Within ωB97M-V//ωB97X-D3(BJ), the gas-phase dissociative ionization e⁻ + Sc(NH2)(NEtMe)2 → Sc(NH2)(NEtMe)⁺ (rearranged) + NEtMe + 2 e⁻ (remark: not checked against measurements) is found to have a minimum energy thermochemically required for the reaction at 0 K of 8.95 eV. Within rev-vdW-DF2, Si2Cl6 adsorbed on Si-terminated TaSi2(10-12) precovered with 2.6 N(CH3)2 per nm² (1.53 nm² cell) is found to have a longest Cl-Si bond length in the adsorbate of 2.06 angstrom and a d(Si–Si) in the adsorbate of 2.35 angstrom. Within r²SCAN+rVV10 on rev-vdW-DF2 geometries, an ordered monolayer of the sulfonic acid C12H26O3S (R-SO3H → RSO3* + H*, R = dodecyl, H* on a surface anion) on bare (100)-oriented MgO surface (areal density 3.25 nm⁻², 2-molecule supercell) (remark: not checked against measurements) is found to have a per-molecule reaction energy ΔE<sub>r</sub> (from the uncoated surface and gaseous reactant, ΔE<sub>r</sub> < 0 favorable) of -3.16 eV. The reaction O-ZnMe* + O3 → O-Zn(OOOMe)* (oxidant's insertion; following O-H* + ZnMe2 → O-ZnMe* + CH4; the grafted Zn is bonded to one O of the surface) on α-cristobalite SiO<sub>2</sub>(101) with 4.9 Q3 silanols (single Si-OH) per nm² (1.63 nm² slab cell) was studied in HSE06-D3(BJ)//r²SCAN+rVV10 (remark: not checked against measurements), where its overall reaction energy, from the separated reactants to the product equals -2.67 eV. Zr<sub>i</sub> diffusion in tetragonal rutile tin dioxide (path: the lowest for long-range travel along one line, charge +4) was studied in DFT-r2SCAN (remark: not checked against measurements), where its minimum eigenvalue of ΔP<sub>ij</sub> = P<sub>ij</sub>(saddle) − ⟨P<sub>ij</sub>(ground state)⟩, averaged over orientations, P being the elastic dipole tensor (positive for expansion) equals -7.8 eV, its intermediate principal value of the saddle-point elastic dipole tensor relative to the orientation-averaged ground state (positive = expansive) equals 4.1 eV and its ΔP<sub>max</sub>, largest principal elastic dipole of the transition state after subtracting the orientation-averaged ground-state dipole (positive for dilatation of the crystal) equals 4.1 eV. A hydroxyl's O at an O vacancy holding two H (charge +2) in amorphous In-Ga oxide (In:Ga = 2:1) was studied in HSE06 ΔSCF on r²SCAN geometries (remark: a learned potential made the glass; without the cell's charged background, about 0.2 eV higher per unit of positive charge; some sites include a lasting rearrangement of the glass), where its mean O 1s core-level binding-energy shift over 8 sites (relative to the O mean in the defect-free film) equals 1.56 eV, its O 1s core-level binding energy shift relative to the O average in the defect-free film (minimum over 8 sites) equals 1.07 eV and its maximum ΔE<sub>B</sub>(O 1s) over 8 sites, referenced to the mean for O in the defect-free film equals 2.29 eV. A Ti substitutional on Hf neighboring a missing O atom (TiHf–VO) in zircon-type hafnium silicate (charge -2, spin 1, about Cs symmetry, nucleus: O with 1 Si at 1.61 Å, 1 Hf at 2.06 Å and 1 Ti at 2.27 Å, 2.27 Å from the atom with the most spin, mean of 2 alike) was studied in DFT-HSE06, where its smallest-magnitude principal value of the ¹⁷O hyperfine tensor equals 0.32 MHz, its principal component of A(¹⁷O) with the second-largest magnitude equals -0.40 MHz, its ¹⁷O HFC principal value A<sub>ii</sub> (greatest in magnitude) equals -3.72 MHz and its core-polarisation term of the isotropic ¹⁷O HFCC equals 0.63 MHz. Within DFT-HSE06, F on O's site in amorphous Ga-Zn oxide (Ga:Zn = 1:1) (mean over 3 sites with 1 Ga + 3 Zn around the replaced O) (remark: a learned potential made the glass; not checked against measurements) is found to have an incorporation energy of ½F<sub>2</sub> into the O vacancy (initial charge 0, final charge +1, Fermi energy at the CBM, negative if exothermic) of -4.09 eV and an incorporation energy of ½F<sub>2</sub> into the O vacancy (initial charge +2, final charge +1, Fermi energy at the CBM, negative if exothermic) of -5.14 eV. The band of the Si-O stretch of OH bonded to Si (mixed with the bend of OH bonded to Si; motion of the slab's own bonds; 5 modes per cell) at the reacting site after the step O-H* + HfCl4 → O-HfCl3* + HCl on Si(111) with a full monolayer of OH groups in on-top sites (lateral cell size 1.2 nm²) was studied in DFT-PBEsol (remark: not checked against measurements; an idealized termination; the product may have lower forms; rough, from few k-points), where its total in-plane IR intensity per cell (both components added) equals 190 km/mol. Within B3LYP-D4/C-PCM, the Br<sub>2</sub>-induced oxidation in water of the In–Sb linkage in an In(OH)<sub>2</sub>(H<sub>2</sub>O)–SbH<sub>2</sub> cluster representing InSb (reactants plus 3 explicit H2O, etchant conc. 1 M, multistep oxidative route) (remark: this method missed its lab check; the metal has fewer neighbors than in many solids, so may react far more easily than its film; the metal may hold too few waters; ωB97M-V's barriers on metals are below measured ones) is found to have an increase in Gibbs energy at 25 °C across the pair of points setting the barrier in ωB97M-V of 21.2 kJ mol⁻¹. Within PBEsol ΔSCF on r²SCAN+rVV10 geometries, a surface Mo atom (bonded to 10 Mo, and to C of the adsorbate; 0.1 Å above the adsorbate-free surface's top heavy atom; one of 2 alike) beside intact adsorbed CH2 on clean (110) surface of molybdenum (surface concentration Γ = 0.89 nm⁻²) is found to have an E<sub>B</sub>(Mo 3d5/2) (E<sub>F</sub> = 0, calibrated to one experimental line) of 227.76 eV and a Mo 3d5/2 binding energy shift relative to the substrate peak of -0.13 eV. Within r²SCAN+rVV10 + transition-state theory with a kT/h prefactor, an O vacancy near the interface of amorphous La2O3 on amorphous SiO2 (1.2 Å into the amorphous SiO2 from interface 1, total charge 0, reaction: Si-Si + H2 → Si-H + H-Si) (remark: one path at one site in one model; may include a change elsewhere in the stack; not checked against measurements) is found to have a base-10 logarithm of the zero-point-corrected forward rate in s⁻¹ at 125 °C of -15.2, a base-10 logarithm of the zero-point-corrected forward rate in s⁻¹ at 400 °C of -3.5, a log10 of the ZPE-corrected reverse rate constant in s⁻¹ at 125 °C of -18.0 and a log10 of the ZPE-corrected reverse rate constant in s⁻¹ at 400 °C of -5.1. Within DD-RSH-CAM, a Bi substitutional on Se (BiSe) in zinc selenide (remark: this method missed its lab check on levels) is found to have a ZPL (h⁺ capture at q = -1) of 1.60 eV, a Franck–Condon shift for hole capture at charge -1 of 0.38 eV, a mean phonon energy E<sub>ph</sub> for capture of a hole by the -1 charge state of 23 meV, a lower bound on the Huang–Rhys factor S for hole capture in charge state -1 of 16.6, a classical barrier ΔE<sub>b</sub> for non-radiative hole capture in the -1 charge state of 0.96 eV and a free-to-bound emission peak (radiative hole capture, initial q = -1) of 1.21 eV. Antisite As on the Ga sublattice neighboring a Sn substitutional on Ga (AsGa–SnGa) in gallium arsenide (charge 0, spin 1/2, about Cs symmetry, nucleus: As with 3 Ga at 2.43 to 2.45 Å and 1 As at 2.51 Å, 2.51 Å from the atom with the most spin, mean of 2 alike) was studied in DFT-HSE06, where its quadrupole coupling constant e²qQ/h of ⁷⁵As equals 48.0 MHz, its asymmetry parameter η equals 0.15, its Voronoi atomic spin population ρ equals 0.104 electrons, its N<sub>s</sub>↑ − N<sub>s</sub>↓ in the atom's PAW sphere equals 0.005 electrons, its integrated p spin density inside the atomic PAW sphere equals 0.047 electrons and its integrated d spin density inside the atomic PAW sphere equals 0.001 electrons. Within RPBE ΔSCF on r²SCAN+rVV10 geometries, a Si atom (bonded to 3 Cl and Si) of intact adsorbed Si2Cl6 on clean (111) surface of aluminum (surface concentration Γ = 0.91 nm⁻²) (remark: not checked against measurements; partly dissociated, with a bond stretched by over 18%; at best metastable, as a reacted form is lower) is found to have an E<sub>B</sub>(Si 2p3/2) + Φ(adsorbate-free surface) − E<sub>B</sub>(Si 2p3/2, Si bonded to 3 Cl and Si in Si<sub>2</sub>Cl<sub>6</sub> gas) of -2.74 eV. Cl at an interstitial site (Cl<sub>i</sub>) in molybdenum phosphide (P-6m2, No. 187) (most favorable position, Cl surrounded by 3 Mo and 6 P atoms, with respect to Cl in gaseous Cl<sub>2</sub>) was studied in RPBE on rescaled r²SCAN geometries (remark: not checked against measurements), where its solution energy E<sub>sol</sub> excluding zero-point energy equals 6.62 eV and its heat of solution with the ZPE correction calculated in r2SCAN equals 6.68 eV. Within PBEsol on r²SCAN geometries, Cd diffusing by the vacancy mechanism in iridium monosilicide (Pnma, No. 62) (Si-site species + V_Si pair, cell setting with b < a < c) (remark: not checked against measurements) is found to have a vacancy–solute binding energy, positive for attraction of 0.37 eV. The reaction Hf(THF)* + 4 F* → Hf vacancy + HfF4(THF)(g) at a top Hf atom (originally bonded to 6 F; already out on the surface, 6.3 Å from its lattice site) on fluorinated monoclinic HfO2(-111), with 18.3 F per nm² (in a rebuilt form of the surface, 1.31 nm² cell) was studied in ωB97M-V//r²SCAN+rVV10 (remark: not checked against measurements; a state may be metastable; the surface has many rebuilt forms, and lower ones may exist; the surface is metastable, as it has a lower form), where its E<sub>des</sub> of the etch product equals 3.18 eV. Within HSE06 on r²SCAN geometries, BeSe (F-43m) (in tension along [111], other stresses relaxed) (remark: on a coarse k-mesh that may miss the band edges) is found to have a band-gap energy at the highest point of the r2SCAN stress–strain curve of 3.42 eV. Within r²SCAN ΔSCF, an O atom (neighbours Zn at 1.93 Å (which has 4 O), Zn at 1.96 Å (4 O), Zn at 2.00 Å (4 O), In at 2.15 Å (5 O)) in amorphous In-Zn oxide (In:Zn = 1:5) (defect-free, quenched sample 3) (remark: not checked against measurements; a learned potential made the glass) is found to have a XPS chemical shift ΔE<sub>b</sub> of the O 1s level relative to its mean in the defect-free film of -0.07 eV. Within DFT-r2SCAN, interstitial carbon near the interface between amorphous HfO<sub>2</sub> and the underlying amorphous In<sub>3</sub>GaZn<sub>2</sub>O<sub>8</sub> (0.9 Å into the amorphous In3GaZn2O8 from interface 2, bonded to 3 O at charge +4, bonded to 1 In + 2 O at charge +2) (remark: one site in one model; a metastable level in HSE06; the glass itself may hold the carrier; includes a wider rearrangement of the stack; not converged with the cell's size; the same calculation in HSE06 missed its lab check) is found to have a +3/+2 CTL referenced to the VBM of amorphous In<sub>3</sub>GaZn<sub>2</sub>O<sub>8</sub> of 0.87 eV. the cleavage of CH₃CNC(CH₂)CH₂* into CH₃CNC(CH)CH₂* and H* on the Al/Cu-terminated (101) surface of θ-phase CuAl₂ was studied in r²SCAN+rVV10//rev-vdW-DF2 (remark: the same calculation in rev-vdW-DF2 missed its lab check; the surface itself rearranges), where its energy barrier for the surface reaction from the adsorbed initial state equals 1.55 eV. Within ωB97M-V/SMD//B3LYP-D4, SiGe cluster model Ge(SiH<sub>3</sub>)<sub>2</sub>(OH)-H undergoing Ge-H oxidation by aqueous HO<sub>2</sub>⁻ (single-step oxidation in 1 M etchant, 3 extra water molecules treated explicitly) (remark: this method missed its lab check; probably too high, as this functional overestimates saddles with a long O-O bond; ωB97M-V's barriers for Ge and SiGe are far above those from measured etch rates) is found to have a gas-phase electronic contribution to ΔG‡ at 25 °C of -10.3 kJ mol⁻¹, a continuum solvation term of the activation Gibbs energy ΔG‡ at 25 °C of 70.3 kJ mol⁻¹, a zero-point vibrational energy (ZPVE) contribution to the Gibbs energy of activation at 25 °C of 0.6 kJ mol⁻¹, a ΔH‡_thermal (25 °C, excl. ZPE) of 0.9 kJ mol⁻¹ and an activation entropy term −TΔS‡ at 25 °C of 51.4 kJ mol⁻¹. Within transition-state theory with Eckart tunneling on ωB97M-V//ωB97X-D3(BJ), the gas-phase reaction MoO2Br2 + SiCl(OSiH3)3 → MoO2BrCl + SiBr(OSiH3)3 (second reactant: a molecular model of a chloride; surface modeled: silica) (remark: not checked against measurements) is found to have a log10 of the high-pressure-limit rate constant (cm³ molecule⁻¹ s⁻¹) at 100 °C of -33.2, a log10 of the high-pressure-limit rate constant (cm³ molecule⁻¹ s⁻¹) at 200 °C of -29.8, a log10 of the high-pressure-limit rate constant (cm³ molecule⁻¹ s⁻¹) at 300 °C of -27.5 and a log10 of the high-pressure-limit rate constant (cm³ molecule⁻¹ s⁻¹) at 400 °C of -25.8. the gas-phase dissociative electron attachment e⁻ + Ta(NEt)Cl3 → TaCl3 + NEt⁻ was studied in CCSD(T)//ωB97X-D3(BJ) (remark: not checked against measurements; a ground state's spin is unsure; spin-contaminated), where its minimum energy thermochemically required for the reaction at 0 K equals 6.09 eV. Within r²SCAN+rVV10//rev-vdW-DF2, H transfer from adsorbed CH<sub>3</sub>CH<sub>2</sub>CH<sub>2</sub>CH<sub>3</sub> to the Si/Ti-terminated C54-TiSi<sub>2</sub>(131) surface (unit cell with a < b < c) to give CH<sub>3</sub>CH<sub>2</sub>CH<sub>2</sub>CH<sub>2</sub>* and H* (remark: not checked against measurements) is found to have a ΔE<sub>rxn</sub> (species adsorbed separately) of 0.22 eV. An Al substitutional on Zn neighboring a P substitutional on Te (AlZn–PTe) in zinc telluride (charge 0, C3v symmetry, atom: the defect's Al, with 1 P and 3 Te as neighbours) was studied in DFT-r2SCAN (remark: the defect has a further local mode, which wasn't calculated; further local modes may be missing), where its on-site force constant along the stiffest axis (all other atoms fixed) equals 10.8 eV/Å², its self-force constant along the middle principal axis with the rest of the lattice frozen equals 6.86 eV/Å² and its minimum principal value of the onsite force-constant tensor Φ<sub>ii</sub> (all other atoms clamped) equals 6.85 eV/Å². Within harmonic transition-state theory on r²SCAN+rVV10//rev-vdW-DF2, the reaction cyclo[CCHCHCHCH]* → cyclo[CCCHCHCH]* + H* on Mo/N-terminated β-Mo2N(001) (remark: the same calculation in rev-vdW-DF2 missed its lab check on barriers) is found to have a log10 of the rate constant of the forward reaction in s⁻¹ at 200 °C of 8.1, a log10 of the rate constant of the forward reaction in s⁻¹ at 300 °C of 9.0, a log10 of the rate constant of the forward reaction in s⁻¹ at 400 °C of 9.7 and a lg(k<sub>rev</sub>/s⁻¹) at 300 °C, site-normalised, unit coverages of 7.2. Within r²SCAN+rVV10, the reaction O-H* + SiH2Cl2 → O-SiH2Cl* + HCl (first ligand exchange) on chlorinated alpha-Al<sub>2</sub>O<sub>3</sub>(0001), terminal Cl at 5.1 per nm² and bridging OH at 5.1 per nm² (periodic cell with a 1.37 nm² cross section) is found to have a change in slab dipole per cell along the outward normal from before to after the step, once any volatile product has left of 0.16 e Å. the aqueous oxidation of the Si-Si bond of Si(SiH3)(OH)2-SiH3 (a cluster model of silicon) by H2O2 (6 further explicit waters, etchant at 1 mol/L, multistep oxidation) was studied in r²SCAN-D4/SMD//B3LYP-D4 (remark: this method missed its lab check; in ωB97M-V/SMD it lies below a neighboring minimum, so is no barrier from that side), where its activation free energy ΔG‡ from the isolated reactants to TS1 at 25 °C (H transfer with formation of the Si-O bond) equals 54.5 kJ mol⁻¹. Within LAK on r²SCAN geometries, an O atom (bonded to 2 Ga and 1 Zn; 3.24 Å from the defect) at an O vacancy holding one H (charge +1; as H on metal; the missing O was bonded to 2 In and 1 Ga; nearest metals Ga at 1.9 Å, In at 1.9 Å, In at 2.5 Å, Ga at 2.9 Å and Zn at 3.0 Å) in amorphous In-Ga-Zn oxide (In:Ga:Zn = 2:3:1) (remark: such values missed their lab check; a learned potential made the glass) is found to have a nuclear quadrupole coupling constant C_Q of ¹⁷O of 5.29 MHz. Within DFT-r2SCAN, interstitial F at the perfect screw dislocation in Ge (Fd-3m) (Burgers vector 1/2⟨110⟩, line along ⟨110⟩, core structure: glide set, reconstructed with a double period, one defect per 16.1 Å of line) (remark: this method missed its lab check in Si) is found to have a defect–dislocation interaction energy at defect charge q = -1, with attraction counted as positive of 0.54 eV.